With r²SCAN+rVV10, we obtain for a Mo atom (bonded to O and 4 Cl) of intact adsorbed MoOCl4 on 2×1-reconstructed Si(100) slab with both atoms of every dimer singly H-terminated (coverage = 0.85/nm2) (remark: partly dissociated, with a bond stretched by over 18%; at best metastable, as a reacted form is lower; a bond of the surface opens) a Mo-O bond distance of 1.90 Å, a Mo-Cl bond length (min) of 2.25 Å, a longest Mo–Cl bond length of 2.74 Å and a height above the topmost non-hydrogen atom of the adsorbate-free surface of 3.4 Å.